{"compound": "triclinic O₁₄Rb₂Te₂U₃", "space_group": "P-1, No. 2", "system": "hole transport", "method": "r2SCAN + spin-orbit coupling", "absolute Seebeck coefficient S(T = 900 K) at doping level N = 1e+18 cm⁻³ [μV/K]": 731, "absolute Seebeck coefficient S(T = 900 K) at doping level N = 1e+19 cm⁻³ [μV/K]": 532, "absolute Seebeck coefficient S(T = 900 K) at doping level N = 1e+20 cm⁻³ [μV/K]": 333, "absolute Seebeck coefficient S(T = 900 K) at doping level N = 1e+21 cm⁻³ [μV/K]": 128}
{"compound": "Ba4Bi2O", "space_group": "I4mm", "system": "holes", "method": "HSE06 + spin-orbit coupling", "absolute Seebeck coefficient S(T = 900 K) at doping level N = 1e+18 cm⁻³ [μV/K]": 194, "absolute Seebeck coefficient S(T = 900 K) at doping level N = 1e+19 cm⁻³ [μV/K]": 280, "absolute Seebeck coefficient S(T = 900 K) at doping level N = 1e+20 cm⁻³ [μV/K]": 120}
{"compound": "cubic ordered Ge₀.₁₂₅Si₀.₈₇₅", "space_group": "P-43m, No. 215", "system": "mobile electrons", "method": "r2SCAN + spin-orbit coupling", "remark": "The undoped crystal's own electrons and holes change the coefficient by 10 μV/K or more up to 10¹⁸ per cm³ at 600 K and up to 10¹⁹ at 900 K, and the second set's often at heavier doping and lower temperature too. Those values, of which some even have their sign reversed, hang on the gap, and on giving electrons and holes the same relaxation time. r2SCAN usually makes a gap too narrow. HSE06 gives these bands a gap of 0.94 eV", "absolute Seebeck coefficient S(T = 900 K) at doping level N = 1e+18 cm⁻³ [μV/K]": 7, "absolute Seebeck coefficient S(T = 900 K) at doping level N = 1e+19 cm⁻³ [μV/K]": -353, "absolute Seebeck coefficient S(T = 900 K) at doping level N = 1e+20 cm⁻³ [μV/K]": -241, "absolute Seebeck coefficient S(T = 900 K) at doping level N = 1e+21 cm⁻³ [μV/K]": -120}
{"compound": "tetragonal BeHgSe₂", "space_group": "I-42d, No. 122", "system": "mobile electrons", "method": "r2SCAN + spin-orbit coupling", "absolute Seebeck coefficient S(T = 900 K) at doping level N = 1e+18 cm⁻³ [μV/K]": -406, "absolute Seebeck coefficient S(T = 900 K) at doping level N = 1e+19 cm⁻³ [μV/K]": -219, "absolute Seebeck coefficient S(T = 900 K) at doping level N = 1e+20 cm⁻³ [μV/K]": -93}
{"compound": "DyTiO3Cl", "space_group": "C2/m", "system": "holes", "method": "r2SCAN + spin-orbit coupling", "absolute Seebeck coefficient S(T = 900 K) at doping level N = 1e+18 cm⁻³ [μV/K]": 835, "absolute Seebeck coefficient S(T = 900 K) at doping level N = 1e+19 cm⁻³ [μV/K]": 637, "absolute Seebeck coefficient S(T = 900 K) at doping level N = 1e+20 cm⁻³ [μV/K]": 439, "absolute Seebeck coefficient S(T = 900 K) at doping level N = 1e+21 cm⁻³ [μV/K]": 241}
{"compound": "tetragonal BaMg₂Pb₂", "space_group": "P4/nmm, No. 129", "system": "mobile electrons", "method": "r2SCAN + spin-orbit coupling", "remark": "The undoped crystal's own electrons and holes change the coefficient by 10 μV/K or more up to 10²⁰ per cm³ at 300 K, up to 10²¹ at 600 K and up to 10²¹ at 900 K, and the second set's often at heavier doping and lower temperature too. Those values hang on the overlap, and on giving electrons and holes the same relaxation time. r2SCAN can close a real gap. HSE06 gives these bands no gap", "absolute Seebeck coefficient S(T = 900 K) at doping level N = 1e+18 cm⁻³ [μV/K]": -43, "absolute Seebeck coefficient S(T = 900 K) at doping level N = 1e+19 cm⁻³ [μV/K]": -43, "absolute Seebeck coefficient S(T = 900 K) at doping level N = 1e+20 cm⁻³ [μV/K]": -39, "absolute Seebeck coefficient S(T = 900 K) at doping level N = 1e+21 cm⁻³ [μV/K]": -14}
{"compound": "tetragonal Ba₂S₂Se₂Zr", "space_group": "I4/mmm, No. 139", "system": "mobile electrons", "method": "r2SCAN + spin-orbit coupling", "remark": "The undoped crystal's own electrons and holes change the coefficient by 10 μV/K or more up to 10¹⁸ per cm³ at 600 K and up to 10¹⁹ at 900 K, and the second set's often at heavier doping and lower temperature too. Those values hang on the gap, and on giving electrons and holes the same relaxation time. r2SCAN usually makes a gap too narrow. HSE06 gives these bands a gap of 1.03 eV", "absolute Seebeck coefficient S(T = 900 K) at doping level N = 1e+18 cm⁻³ [μV/K]": -300, "absolute Seebeck coefficient S(T = 900 K) at doping level N = 1e+19 cm⁻³ [μV/K]": -329, "absolute Seebeck coefficient S(T = 900 K) at doping level N = 1e+20 cm⁻³ [μV/K]": -152}
{"compound": "NaCl-type PSc", "system": "hole transport", "method": "r2SCAN + spin-orbit coupling", "remark": "The undoped crystal's own electrons and holes change the coefficient by 10 μV/K or more up to 10²¹ per cm³ at 300 K, up to 10²¹ at 600 K and up to 10²¹ at 900 K, and the second set's often at heavier doping and lower temperature too. Those values, of which some even have their sign reversed, hang on the overlap, and on giving electrons and holes the same relaxation time. r2SCAN can close a real gap. HSE06 gives these bands no gap", "absolute Seebeck coefficient S(T = 900 K) at doping level N = 1e+18 cm⁻³ [μV/K]": -11, "absolute Seebeck coefficient S(T = 900 K) at doping level N = 1e+19 cm⁻³ [μV/K]": -11, "absolute Seebeck coefficient S(T = 900 K) at doping level N = 1e+20 cm⁻³ [μV/K]": -10, "absolute Seebeck coefficient S(T = 900 K) at doping level N = 1e+21 cm⁻³ [μV/K]": 1}
{"compound": "trigonal HfLaO₆Ta", "space_group": "P-31c, No. 163", "system": "mobile electrons", "method": "r2SCAN + spin-orbit coupling", "absolute Seebeck coefficient S(T = 900 K) at doping level N = 1e+18 cm⁻³ [μV/K]": -843, "absolute Seebeck coefficient S(T = 900 K) at doping level N = 1e+19 cm⁻³ [μV/K]": -645, "absolute Seebeck coefficient S(T = 900 K) at doping level N = 1e+20 cm⁻³ [μV/K]": -446, "absolute Seebeck coefficient S(T = 900 K) at doping level N = 1e+21 cm⁻³ [μV/K]": -248}
{"compound": "wurtzite GaP", "system": "hole transport", "method": "r2SCAN + spin-orbit coupling", "absolute Seebeck coefficient S(T = 900 K) at doping level N = 1e+18 cm⁻³ [μV/K]": 644, "absolute Seebeck coefficient S(T = 900 K) at doping level N = 1e+19 cm⁻³ [μV/K]": 446, "absolute Seebeck coefficient S(T = 900 K) at doping level N = 1e+20 cm⁻³ [μV/K]": 255, "absolute Seebeck coefficient S(T = 900 K) at doping level N = 1e+21 cm⁻³ [μV/K]": 104}
{"compound": "monoclinic Mg₂N₂Zn", "space_group": "C2/m, No. 12", "system": "mobile electrons", "method": "HSE06 + spin-orbit coupling", "absolute Seebeck coefficient S(T = 900 K) at doping level N = 1e+18 cm⁻³ [μV/K]": -455, "absolute Seebeck coefficient S(T = 900 K) at doping level N = 1e+19 cm⁻³ [μV/K]": -262, "absolute Seebeck coefficient S(T = 900 K) at doping level N = 1e+20 cm⁻³ [μV/K]": -102}
{"compound": "Ga2TaSbO8", "space_group": "Cmmm", "system": "holes", "method": "HSE06 + spin-orbit coupling", "absolute Seebeck coefficient S(T = 900 K) at doping level N = 1e+18 cm⁻³ [μV/K]": 712, "absolute Seebeck coefficient S(T = 900 K) at doping level N = 1e+19 cm⁻³ [μV/K]": 514, "absolute Seebeck coefficient S(T = 900 K) at doping level N = 1e+20 cm⁻³ [μV/K]": 320, "absolute Seebeck coefficient S(T = 900 K) at doping level N = 1e+21 cm⁻³ [μV/K]": 154}
{"compound": "triclinic BaO₉Si₃Sr₂", "space_group": "P-1, No. 2", "system": "mobile electrons", "method": "r2SCAN + spin-orbit coupling", "absolute Seebeck coefficient S(T = 900 K) at doping level N = 1e+18 cm⁻³ [μV/K]": -535, "absolute Seebeck coefficient S(T = 900 K) at doping level N = 1e+19 cm⁻³ [μV/K]": -338, "absolute Seebeck coefficient S(T = 900 K) at doping level N = 1e+20 cm⁻³ [μV/K]": -156}
{"compound": "tetragonal Ga₂Th", "space_group": "I4₁/amd, No. 141", "system": "mobile electrons", "method": "r2SCAN + spin-orbit coupling", "remark": "The undoped crystal's own electrons and holes change the coefficient by 10 μV/K or more up to 10²⁰ per cm³ at 300 K, up to 10²¹ at 600 K and up to 10²¹ at 900 K, and the second set's often at heavier doping and lower temperature too. Those values, of which some even have their sign reversed, hang on the overlap, and on giving electrons and holes the same relaxation time. r2SCAN can close a real gap. HSE06 gives these bands no gap", "absolute Seebeck coefficient S(T = 900 K) at doping level N = 1e+18 cm⁻³ [μV/K]": 7, "absolute Seebeck coefficient S(T = 900 K) at doping level N = 1e+19 cm⁻³ [μV/K]": 6, "absolute Seebeck coefficient S(T = 900 K) at doping level N = 1e+20 cm⁻³ [μV/K]": -7, "absolute Seebeck coefficient S(T = 900 K) at doping level N = 1e+21 cm⁻³ [μV/K]": -79}
{"compound": "tetragonal BiGaO₆Sr₂", "space_group": "I4/m, No. 87", "system": "mobile electrons", "method": "HSE06 + spin-orbit coupling", "absolute Seebeck coefficient S(T = 900 K) at doping level N = 1e+18 cm⁻³ [μV/K]": -485, "absolute Seebeck coefficient S(T = 900 K) at doping level N = 1e+19 cm⁻³ [μV/K]": -290, "absolute Seebeck coefficient S(T = 900 K) at doping level N = 1e+20 cm⁻³ [μV/K]": -120}
{"compound": "monoclinic Ag₂F₈Zn₃", "space_group": "C2/m, No. 12", "system": "hole transport", "method": "r2SCAN + spin-orbit coupling", "remark": "The holes are so heavy that they may hop rather than move in bands, which the calculation assumes", "absolute Seebeck coefficient S(T = 900 K) at doping level N = 1e+18 cm⁻³ [μV/K]": 858, "absolute Seebeck coefficient S(T = 900 K) at doping level N = 1e+19 cm⁻³ [μV/K]": 660, "absolute Seebeck coefficient S(T = 900 K) at doping level N = 1e+20 cm⁻³ [μV/K]": 461, "absolute Seebeck coefficient S(T = 900 K) at doping level N = 1e+21 cm⁻³ [μV/K]": 262}